Simulation summary

transition-state theory on r²SCAN+rVV10 predicts that the reaction Y(MeCp)3 → C18H20Y* + H* (by C-H scission; Y(MeCp)3 = tris(methylcyclopentadienyl)yttrium) at a full inhibitor layer of (dimethylamino)trimethylsilane (bound by SiMe3(NMe2) → SiC5H14N* + ½ H2; 2.0 per nm²) on clean (110) surface of tungsten (in-plane cell area 1.48 nm², pressure of the gas 10 Pa) (remark: not checked against measurements; assumes that the H is carried off; the inhibitors move aside, over an unknown barrier; with estimated vibrations) has a log10 of the net rate per site in s⁻¹, ignoring competing reactions (150 °C) of -6.2, a log10 of the net rate per site in s⁻¹, ignoring competing reactions (250 °C) of -5.6 and a log10 of the net rate per site in s⁻¹, ignoring competing reactions (350 °C) of -5.1.
transition-state theory on ωB97M-V//r²SCAN+rVV10 gives the reaction C2H5O* + H2 → EtOH + H* at a full inhibitor layer of ethanol (bound by EtOH + OH* → C2H5O* + H2O; 4.7 per nm²) on amorphous Ta₂O₅ with 4.7 OH/nm² (in-plane cell area 1.27 nm², pressure of the gas 10 Pa) (remark: r2SCAN+rVV10 missed its lab check on layers' densities and losses; a higher saddle may lie on the way; an unconfirmed saddle; one patch of a glass that a learned potential made; the loss may only thin the layer; the slab has a lower form; with estimated vibrations) a log10 of the net rate per site in s⁻¹, ignoring competing reactions (150 °C) of -16.7, a log10 of the net rate per site in s⁻¹, ignoring competing reactions (250 °C) of -12.1, a log10 of the net rate per site in s⁻¹, ignoring competing reactions (350 °C) of -9.2 and a log10 of the net rate per site in s⁻¹, ignoring competing reactions (450 °C) of -7.3.